DFT results

Crystal & Space group & Case & Theory & Density of states within about 0.4 eV of the Fermi energy [states/eV per atom] & E$_{strain}$ [meV atom⁻¹] & Axial stress under uniaxial loading (tensile positive) [GPa] \\
\hline
ordered Ta$_{1.5}$Nb$_{1.5}$VN$_{4}$ & P3m1, no. 156 & -1% uniaxial strain along [11-20] & r2SCAN & 0.101 & 1.880 & -5.703 \\